Simulation summary

When a germanium dopant on an arsenic site (Ge_As) (site 2 of 3) in orthorhombic La2AgCu3As4 (C222) (1 in 12) is calculated with r²SCAN (remark: doubtful), the substitution energy is 0.4 eV.
When monoclinic Hf3Zr3B3N2 (Cm) is calculated with GGA-PBEsol, the density of states within about 0.4 eV of the Fermi level is 0.420 states/eV per atom and the energy of mixing from Zr6B3N2 and Hf6B3N2 in the C2/m structure is 2.127 meV/atom.
When monoclinic NaSO2Br (P21/m) is calculated with DD-r2SCANH, the calculated widest gap near the Fermi level is 3.445 eV and the calculated gap between filled and empty levels is 3.445 eV.
We ran SevenNet-0 (machine-learned potential) on a neutral missing rhodium atom (V_Rh) (11-fold site) in rhombohedral Rh3Ga4 (R-3m) (28-atom cell, Rh-rich) and found that its formation energy is 1.3 eV.